Relaxed structures from a DFT study of Au on Si's site at the perfect screw dislocation in Si (Fd-3m)

They can include metastable forms and reference structures, such as a clean host or a free molecule. Learned potentials proposed many of the starting structures, and made any amorphous part.

The defect in the dipole's cell (AuSi575, charge +1), relaxed in r2SCAN:
576
Lattice="20.3435 -18.8596 1.9249 19.8426 18.8596 -1.9245 0 0 15.3992" pbc="T T T"
Si 28.893 9.812 -0.945
Si 13.28 8.974 -0.696
Si 26.661 9.066 -0.717
Si 13.277 6.615 -0.631
Si 15.502 9.773 -0.553
Si 24.411 13.007 -0.566
Si 17.764 5.877 -0.462
Si 24.441 5.925 -0.523
Si 19.973 9.039 -0.489
Si 22.195 9.843 -0.529
Si 15.499 12.13 -0.517
Si 22.187 12.202 -0.476
Si 19.983 6.682 -0.448
Si 17.718 12.934 -0.438
Si 17.793 3.523 -0.324
Si 17.688 15.289 -0.298
Si 19.903 16.105 -0.281
Si 15.736 0.365 -0.034
Si 39.045 0.38 0.029
Si 19.849 18.457 -0.032
Si 5.596 0.439 0.083
Si 28.796 0.505 0.298
Si 13.506 -2.811 0.356
Si 26.803 -2.707 0.432
Si 5.487 2.783 0.358
Si 34.526 3.468 0.404
Si 32.309 2.642 0.529
Si 11.32 -3.702 0.644
Si 7.719 3.507 0.604
Si 11.307 -6.021 0.721
Si 7.71 5.882 0.695
Si 29.113 -6.721 0.79
Si 30.02 6.664 0.862
Si 30.024 9.025 0.932
Si 9.925 6.652 1.04
Si 9.922 9.017 0.953
Si 9.056 -6.687 1.05
Si 31.334 -5.988 1.138
Si 31.191 -3.657 1.214
Si 27.777 5.978 1.194
Si 12.152 9.773 1.186
Si 25.548 9.847 1.25
Si 12.205 2.679 1.344
Si 27.772 3.646 1.275
Si 14.409 5.85 1.34
Si 25.545 12.212 1.309
Si 6.761 -2.666 1.383
Si 16.632 6.647 1.437
Si 23.327 6.706 1.411
Si 16.625 9.004 1.389
Si 23.319 9.064 1.379
Si 18.846 9.807 1.435
Si 14.377 12.917 1.394
Si 4.542 -3.489 1.508
Si 25.573 2.788 1.535
Si 14.425 3.49 1.487
Si 21.107 5.903 1.484
Si 18.836 12.162 1.481
Si 21.054 12.968 1.472
Si 33.436 -2.821 1.602
Si 10.286 -0.55 1.601
Si 18.919 2.736 1.635
Si 21.131 3.546 1.615
Si 21.022 15.321 1.614
Si 25.508 0.432 1.841
Si 33.419 -0.471 1.857
Si 16.784 -0.43 1.949
Si 23.343 -0.385 1.909
Si 35.664 0.344 1.942
Si 2.197 0.416 1.913
Si 12.405 0.355 1.878
Si 18.991 0.386 1.899
Si 6.675 -0.341 2.03
Si 19.152 -16.127 2.192
Si 21.365 -15.312 2.207
Si 21.288 -3.542 2.194
Si 16.835 -2.783 2.179
Si 23.506 -2.727 2.229
Si 21.345 -12.956 2.333
Si 19.089 -6.701 2.329
Si 21.309 -5.895 2.333
Si 14.622 -3.589 2.286
Si 35.645 2.694 2.283
Si 4.365 3.577 2.283
Si 16.883 -12.222 2.378
Si 23.565 -12.155 2.402
Si 16.876 -9.863 2.424
Si 23.561 -9.797 2.428
Si 19.098 -9.058 2.376
Si 14.633 -5.944 2.418
Si 28.018 -3.518 2.359
Si 14.659 -13.027 2.474
Si 25.773 -6.642 2.475
Si 10.154 -2.773 2.511
Si 12.415 -9.092 2.628
Si 25.782 -8.995 2.557
Si 12.417 -6.743 2.632
Si 28.008 -5.868 2.642
Si 31.167 3.472 2.577
Si 8.814 2.868 2.65
Si 31.158 5.842 2.714
Si 28.852 0.474 2.861
Si 8.71 0.562 2.929
Si 28.894 9.826 2.909
Si 7.935 -5.868 3.041
Si 11.059 5.852 3.033
Si 32.501 -6.728 3.093
Si 28.943 2.814 3.117
Si 7.946 -3.499 3.158
Au 30.192 -2.712 3.225
Si 11.062 3.485 3.176
Si 13.281 6.642 3.223
Si 26.668 6.708 3.168
Si 13.275 9.008 3.155
Si 26.666 9.068 3.152
Si 24.444 5.929 3.333
Si 15.502 9.786 3.296
Si 22.192 9.837 3.318
Si 15.495 12.142 3.332
Si 24.407 12.998 3.272
Si 17.758 5.87 3.384
Si 19.978 6.677 3.397
Si 19.971 9.034 3.357
Si 22.185 12.195 3.37
Si 17.714 12.943 3.413
Si 34.685 -3.588 3.464
Si 3.39 -2.719 3.489
Si 15.565 2.701 3.468
Si 17.782 3.514 3.521
Si 24.463 3.574 3.458
Si 36.907 -2.781 3.561
Si 22.252 2.765 3.56
Si 17.682 15.299 3.551
Si 19.897 16.109 3.572
Si 26.781 -0.348 3.708
Si 3.241 -0.378 3.827
Si 36.87 -0.428 3.803
Si 15.607 0.358 3.823
Si 22.3 0.414 3.823
Si 39.08 0.386 3.846
Si 19.83 18.459 3.841
Si 13.381 -0.459 3.925
Si 20.108 -0.403 3.85
Si 5.407 0.437 3.901
Si 32.49 0.366 3.922
Si 22.498 -16.093 4.104
Si 18.024 -15.352 4.149
Si 17.958 -3.569 4.116
Si 20.172 -2.754 4.09
Si 17.976 -5.924 4.248
Si 24.707 -3.499 4.185
Si 13.491 -2.803 4.204
Si 5.476 2.797 4.208
Si 18.005 -12.993 4.282
Si 24.693 -12.927 4.329
Si 20.227 -12.184 4.267
Si 20.222 -9.825 4.303
Si 22.446 -9.02 4.339
Si 15.757 -6.727 4.329
Si 22.442 -6.66 4.28
Si 26.978 -2.671 4.275
Si 34.527 3.493 4.272
Si 13.543 -12.244 4.445
Si 15.759 -9.084 4.365
Si 24.672 -5.855 4.369
Si 30.407 -0.536 4.383
Si 32.303 2.698 4.433
Si 26.917 -12.139 4.496
Si 13.541 -9.889 4.506
Si 26.919 -9.78 4.502
Si 11.258 -3.526 4.458
Si 7.661 3.69 4.488
Si 29.148 -6.634 4.647
Si 11.266 -5.901 4.556
Si 7.674 6.011 4.558
Si 29.147 -9.007 4.738
Si 30.024 6.649 4.702
Si 9.928 9.048 4.795
Si 30.022 9.014 4.773
Si 9.051 -6.669 4.908
Si 31.378 -5.876 4.946
Si 9.924 6.683 4.878
Si 27.812 5.874 5.042
Si 12.146 9.829 5.031
Si 27.827 3.495 5.145
Si 25.532 9.869 5.095
Si 31.497 -3.51 5.152
Si 6.77 -2.697 5.202
Si 12.215 2.649 5.22
Si 14.409 5.836 5.183
Si 16.625 9.003 5.235
Si 23.313 9.066 5.229
Si 25.53 12.224 5.161
Si 14.38 12.933 5.25
Si 4.548 -3.505 5.344
Si 14.433 3.472 5.339
Si 21.099 5.906 5.331
Si 16.632 6.643 5.285
Si 23.317 6.708 5.26
Si 18.848 9.806 5.282
Si 18.841 12.164 5.327
Si 21.061 12.971 5.319
Si 33.682 -2.756 5.439
Si 8.69 0.533 5.45
Si 25.592 2.779 5.381
Si 18.91 2.737 5.479
Si 21.122 3.551 5.459
Si 21.034 15.328 5.459
Si 6.572 -0.372 5.734
Si 16.781 -0.433 5.749
Si 23.478 -0.375 5.748
Si 33.699 -0.403 5.748
Si 18.971 0.385 5.721
Si 25.704 0.435 5.657
Si 2.196 0.414 5.811
Si 35.861 0.393 5.796
Si 12.301 0.324 5.871
Si 19.168 -16.123 6.033
Si 21.38 -15.314 6.05
Si 21.323 -3.532 6.031
Si 16.828 -2.784 6.016
Si 14.617 -3.594 6.129
Si 23.556 -2.719 6.067
Si 35.694 2.727 6.128
Si 4.36 3.573 6.138
Si 21.357 -12.957 6.179
Si 16.888 -12.21 6.231
Si 19.104 -9.049 6.228
Si 19.098 -6.692 6.181
Si 21.32 -5.886 6.184
Si 14.665 -13.009 6.337
Si 23.577 -12.153 6.251
Si 16.881 -9.852 6.276
Si 23.57 -9.797 6.278
Si 25.794 -6.649 6.335
Si 14.632 -5.948 6.257
Si 12.409 -9.09 6.449
Si 25.797 -9.011 6.405
Si 12.409 -6.732 6.433
Si 28.049 -3.491 6.374
Si 8.823 2.758 6.354
Si 28.018 -5.856 6.519
Si 10.161 -2.883 6.504
Si 31.129 3.491 6.47
Si 31.141 5.859 6.574
Si 10.267 -0.577 6.778
Si 30.392 -0.544 6.832
Si 28.892 9.814 6.751
Si 7.916 -5.863 6.899
Si 11.042 5.854 6.869
Si 32.485 -6.652 6.956
Si 7.912 -3.498 7.037
Si 30.277 -2.854 7.001
Si 11.03 3.484 6.994
Si 26.657 6.72 6.966
Si 13.275 8.993 6.98
Si 26.658 9.07 6.972
Si 28.921 2.768 7.107
Si 13.274 6.629 7.053
Si 15.5 9.779 7.142
Si 24.409 13.006 7.133
Si 17.764 5.879 7.236
Si 24.442 5.924 7.171
Si 19.983 6.683 7.25
Si 19.972 9.04 7.21
Si 22.194 9.844 7.17
Si 15.498 12.136 7.18
Si 22.184 12.203 7.224
Si 3.41 -2.722 7.331
Si 15.583 2.707 7.324
Si 24.458 3.568 7.297
Si 17.719 12.937 7.26
Si 34.744 -3.578 7.359
Si 36.943 -2.77 7.44
Si 22.245 2.764 7.397
Si 17.793 3.524 7.374
Si 17.711 15.29 7.412
Si 19.918 16.106 7.425
Si 22.293 0.41 7.622
Si 32.44 0.353 7.637
Si 13.571 -0.452 7.742
Si 3.37 -0.379 7.685
Si 20.086 -0.403 7.672
Si 26.675 -0.367 7.709
Si 36.887 -0.422 7.71
Si 15.735 0.365 7.663
Si 39.074 0.393 7.725
Si 19.855 18.457 7.671
Si 5.595 0.438 7.781
Si 20.174 -2.754 7.922
Si 22.491 -16.092 7.964
Si 18.058 -15.324 7.994
Si 17.956 -3.563 7.955
Si 18.023 -12.974 8.129
Si 20.24 -12.173 8.112
Si 22.442 -6.662 8.132
Si 17.969 -5.919 8.095
Si 24.657 -3.504 8.066
Si 13.504 -2.812 8.053
Si 28.772 0.565 8.061
Si 5.487 2.783 8.056
Si 34.541 3.488 8.11
Si 24.692 -12.93 8.188
Si 20.228 -9.819 8.15
Si 15.756 -9.079 8.215
Si 22.449 -9.018 8.187
Si 15.749 -6.722 8.179
Si 24.664 -5.861 8.218
Si 26.878 -2.693 8.199
Si 32.323 2.674 8.249
Si 13.53 -12.225 8.3
Si 11.319 -3.702 8.341
Si 7.718 3.506 8.302
Si 26.907 -12.129 8.394
Si 13.527 -9.861 8.354
Si 26.91 -9.778 8.38
Si 11.307 -6.021 8.419
Si 7.71 5.88 8.392
Si 29.147 -6.667 8.513
Si 29.144 -9.031 8.597
Si 30.017 6.676 8.562
Si 9.924 9.012 8.649
Si 30.024 9.034 8.63
Si 9.055 -6.686 8.748
Si 9.924 6.649 8.736
Si 31.36 -5.898 8.874
Si 27.765 6.013 8.885
Si 12.159 9.753 8.877
Si 25.547 9.846 8.947
Si 31.369 -3.532 9.016
Si 12.204 2.68 9.039
Si 27.752 3.696 8.969
Si 14.406 5.853 9.027
Si 25.545 12.211 9.007
Si 6.756 -2.668 9.084
Si 16.63 6.648 9.134
Si 23.326 6.706 9.107
Si 16.621 9.006 9.087
Si 23.319 9.063 9.077
Si 18.843 9.807 9.135
Si 14.376 12.911 9.097
Si 4.536 -3.49 9.21
Si 25.569 2.797 9.233
Si 14.424 3.491 9.18
Si 21.107 5.902 9.181
Si 18.83 12.163 9.183
Si 21.05 12.966 9.174
Si 33.592 -2.792 9.269
Si 10.285 -0.55 9.3
Si 18.918 2.736 9.331
Si 21.131 3.545 9.31
Si 21.017 15.319 9.327
Si 25.496 0.438 9.536
Si 16.783 -0.429 9.645
Si 23.334 -0.38 9.608
Si 33.503 -0.45 9.566
Si 2.201 0.415 9.615
Si 12.405 0.355 9.576
Si 18.991 0.385 9.593
Si 35.72 0.368 9.642
Si 6.671 -0.343 9.73
Si 19.167 -16.116 9.891
Si 21.377 -15.304 9.906
Si 21.279 -3.541 9.886
Si 16.838 -2.783 9.869
Si 23.488 -2.723 9.921
Si 21.352 -12.949 10.032
Si 19.09 -6.699 10.027
Si 21.307 -5.894 10.031
Si 14.624 -3.587 9.98
Si 35.666 2.712 9.984
Si 4.363 3.57 9.983
Si 16.89 -12.212 10.078
Si 23.57 -12.149 10.102
Si 16.879 -9.856 10.123
Si 23.567 -9.791 10.128
Si 19.1 -9.054 10.075
Si 14.633 -5.942 10.115
Si 14.667 -13.012 10.176
Si 25.788 -6.63 10.189
Si 28.042 -3.495 10.243
Si 10.154 -2.774 10.21
Si 12.416 -9.087 10.327
Si 25.785 -8.985 10.26
Si 12.418 -6.739 10.33
Si 8.812 2.863 10.348
Si 31.158 3.493 10.285
Si 28.023 -5.863 10.373
Si 31.156 5.856 10.412
Si 8.708 0.558 10.629
Si 28.789 0.581 10.553
Si 28.894 9.83 10.61
Si 7.934 -5.869 10.74
Si 11.058 5.843 10.729
Si 32.511 -6.76 10.788
Si 28.908 2.885 10.813
Si 13.279 8.983 10.849
Si 7.945 -3.499 10.857
Si 30.237 -2.764 10.926
Si 11.06 3.478 10.874
Si 13.283 6.625 10.919
Si 26.663 6.718 10.871
Si 26.664 9.075 10.855
Si 24.441 5.933 11.033
Si 15.499 9.779 10.999
Si 22.192 9.835 11.018
Si 15.487 12.137 11.038
Si 24.409 12.993 10.973
Si 17.757 5.87 11.082
Si 19.978 6.675 11.096
Si 19.97 9.032 11.056
Si 22.185 12.193 11.07
Si 17.706 12.939 11.119
Si 34.715 -3.595 11.179
Si 3.386 -2.723 11.198
Si 15.564 2.703 11.165
Si 17.782 3.513 11.219
Si 24.457 3.579 11.156
Si 36.923 -2.785 11.274
Si 22.247 2.769 11.259
Si 17.659 15.294 11.276
Si 19.88 16.104 11.289
Si 26.754 -0.334 11.414
Si 3.237 -0.383 11.532
Si 20.101 -0.401 11.549
Si 36.883 -0.432 11.512
Si 15.607 0.359 11.52
Si 22.29 0.419 11.522
Si 13.382 -0.458 11.624
Si 5.404 0.431 11.604
Si 32.499 0.362 11.593
Si 39.087 0.385 11.552
Si 19.823 18.454 11.551
Si 22.497 -16.096 11.805
Si 18.04 -15.34 11.849
Si 17.948 -3.569 11.812
Si 20.157 -2.753 11.78
Si 30.378 -0.548 11.849
Si 17.973 -5.923 11.946
Si 24.621 -3.494 11.904
Si 13.494 -2.802 11.901
Si 5.471 2.789 11.909
Si 18.012 -12.985 11.982
Si 24.688 -12.936 12.029
Si 20.231 -12.18 11.966
Si 20.221 -9.824 12.002
Si 22.442 -9.021 12.038
Si 15.755 -6.724 12.028
Si 22.432 -6.663 11.98
Si 26.834 -2.669 12.005
Si 34.524 3.491 11.968
Si 13.543 -12.236 12.146
Si 15.76 -9.081 12.065
Si 24.653 -5.856 12.067
Si 32.303 2.686 12.114
Si 26.909 -12.157 12.195
Si 13.541 -9.884 12.206
Si 26.907 -9.803 12.2
Si 11.261 -3.525 12.156
Si 7.656 3.677 12.188
Si 11.267 -5.9 12.256
Si 7.666 5.995 12.258
Si 29.135 -9.054 12.443
Si 29.138 -6.697 12.357
Si 30.021 6.655 12.403
Si 9.923 9.008 12.498
Si 30.022 9.018 12.474
Si 9.051 -6.666 12.608
Si 9.919 6.654 12.581
Si 31.388 -6.034 12.688
Si 12.153 9.75 12.748
Si 31.405 -3.717 12.765
Si 27.807 5.888 12.751
Si 25.534 9.866 12.801
Si 6.772 -2.699 12.903
Si 12.215 2.648 12.92
Si 27.813 3.515 12.854
Si 14.409 5.834 12.888
Si 16.625 8.999 12.937
Si 23.314 9.065 12.93
Si 25.532 12.222 12.864
Si 4.55 -3.508 13.047
Si 14.434 3.47 13.041
Si 21.099 5.907 13.032
Si 16.632 6.64 12.986
Si 23.317 6.708 12.962
Si 18.848 9.803 12.983
Si 18.84 12.161 13.028
Si 14.359 12.908 12.962
Si 21.061 12.969 13.019
Si 33.577 -2.815 13.1
Si 25.581 2.791 13.084
Si 8.69 0.529 13.151
Si 18.909 2.738 13.179
Si 21.121 3.552 13.161
Si 21.033 15.326 13.163
Si 33.659 -0.457 13.422
Si 6.572 -0.375 13.435
Si 18.969 0.386 13.423
Si 25.683 0.448 13.359
Si 16.779 -0.431 13.45
Si 23.458 -0.372 13.451
Si 2.19 0.408 13.517
Si 35.824 0.359 13.49
Si 12.302 0.322 13.572
Si 19.169 -16.125 13.736
Si 21.273 -3.534 13.737
Si 16.828 -2.782 13.717
Si 21.38 -15.317 13.752
Si 14.617 -3.592 13.83
Si 23.481 -2.717 13.769
Si 35.677 2.701 13.822
Si 4.354 3.564 13.84
Si 21.353 -12.962 13.88
Si 16.886 -12.211 13.931
Si 19.099 -9.052 13.927
Si 19.088 -6.696 13.881
Si 21.307 -5.89 13.881
Si 14.665 -13.012 14.035
Si 23.572 -12.162 13.951
Si 16.878 -9.854 13.976
Si 23.56 -9.807 13.976
Si 25.772 -6.669 14.026
Si 14.633 -5.947 13.958
Si 27.974 -3.518 14.022
Si 25.785 -9.03 14.102
Si 12.409 -6.73 14.134
Si 8.822 2.753 14.057
Si 12.409 -9.087 14.15
Si 27.993 -5.884 14.204
Si 10.165 -2.884 14.204
Si 31.127 3.48 14.154
Si 31.138 5.85 14.268
Si 30.361 -0.604 14.366
Si 10.268 -0.578 14.478
Si 7.918 -5.864 14.6
Si 30.211 -2.917 14.579
Si 11.042 5.846 14.575
Si 32.497 -6.763 14.66
Si 7.917 -3.499 14.737
Si 11.03 3.477 14.698
Si 26.661 6.713 14.681
Si 28.925 2.74 14.795
Si 3.41 -2.723 15.033
Si 15.582 2.708 15.028
Si 24.456 3.571 15.005
Si 34.624 -3.601 15.054
Si 22.243 2.766 15.102
Si 36.859 -2.788 15.154
Si 32.383 0.313 15.288
Si 22.289 0.413 15.33
Si 13.571 -0.452 15.444
Si 3.371 -0.379 15.387
Si 20.083 -0.402 15.377
Si 26.664 -0.367 15.4
Si 36.848 -0.438 15.413
Si 20.159 -2.753 15.636
Si 22.485 -16.098 15.667
Si 18.043 -15.341 15.693
Si 17.946 -3.564 15.664
Si 24.597 -3.525 15.738
Si 18.014 -12.987 15.828
Si 20.232 -12.184 15.812
Si 20.22 -9.829 15.85
Si 22.425 -6.674 15.828
Si 17.967 -5.92 15.798
Si 24.683 -12.941 15.889
Si 15.754 -9.082 15.916
Si 22.44 -9.029 15.886
Si 15.747 -6.724 15.88
Si 24.645 -5.877 15.907
Si 13.527 -12.23 15.998
Si 26.898 -12.148 16.094
Si 13.525 -9.865 16.054
Si 26.894 -9.802 16.076
Si 29.127 -9.073 16.293
